Calculations on PtHf6Te2 (space group P-62m) with DFT (PBEsol) (remark: without LO-TO splitting) yield a maximum zone-center phonon frequency (no LO-TO splitting) of 185 1/cm. Calculations on TiCoSi4 (space group R-3m) with DFT (PBEsol) (remark: without LO-TO splitting) yield a maximum zone-center phonon frequency (no LO-TO splitting) of 441 1/cm. Calculations on HfSr2Te4 (space group Pbam) with DFT (PBEsol) (remark: without LO-TO splitting) yield a maximum zone-center phonon frequency (no LO-TO splitting) of 165 1/cm. With DFT (PBEsol), we obtain for ordered AlAs0.6Sb0.4 (space group Imm2) (remark: without LO-TO splitting) a maximum zone-center phonon frequency (no LO-TO splitting) of 351 1/cm.